Computed values

When H4CoNBr3 (P63) is calculated with PET-OMat-S (machine-learned potential), the ΔEf is -0.6 eV/atom. When TaNbTe (P4mm, tetragonal) is calculated with MS2 (remark: doubtful: it includes the strain energy of another functional's geometry), the ΔEf is -0.3 eV/atom. We ran vdW-DF3-opt1 on TiPt2S2Se4 (P3m1) (remark: doubtful: it includes the strain energy of another functional's geometry) and found that its ΔEf is -0.7 eV/atom. When Sc6O (P-31m) is calculated with SevenNet-l3i5 (machine-learned potential), the ΔEf is -1.0 eV/atom. We ran TM on WCr2PtC (P4/mmm, tetragonal) and found that its ΔEf is 0.0 eV/atom. We ran hybrid DFT (HSE06) on YTaPb (P4/nmm, tetragonal) and found that its ΔEf is -0.3 eV/atom. We ran DFT (r2SCAN) on ZrRh6Au2 (Immm, orthorhombic) and found that its ΔEf is -0.2 eV/atom. We ran SevenNet-0 (machine-learned potential) on Ba2CdS3 (P-3m1, trigonal) and found that its ΔEf is -1.5 eV/atom. We ran PBEsol+D3(BJ) on Al4CN2Se (I-42m) and found that its ΔEf is -0.8 eV/atom. We ran mBEEF on Ti8Co3Cu5 (P4mm, tetragonal) (remark: doubtful: it includes the strain energy of another functional's geometry) and found that its ΔEf is -0.2 eV/atom. When CaCd2O3 (Cmmm) is calculated with r2SCAN+rVV10 (remark: doubtful: it includes the strain energy of another functional's geometry), the ΔEf is -1.6 eV/atom. When LuCu2As2 (P-3m1, trigonal) is calculated with MACE-MPA-0 (machine-learned potential), the ΔEf is -0.6 eV/atom. We ran hybrid DFT (HSE06) on CuGa3 (P42/mnm) and found that its ΔEf is 0.1 eV/atom. When Mn2Pt3Pd3 (P1, triclinic) is calculated with PET-OMat-S (machine-learned potential) (remark: doubtful), the ΔEf is -0.1 eV/atom. We ran DFT (r2SCAN) on SnMoSSe3 (Pm, monoclinic) (remark: doubtful: it includes the strain energy of another functional's geometry) and found that its ΔEf is -0.4 eV/atom. We ran DFT (r2SCAN) on RbNaMoF6 (P312, trigonal) and found that its ΔEf is -2.9 eV/atom.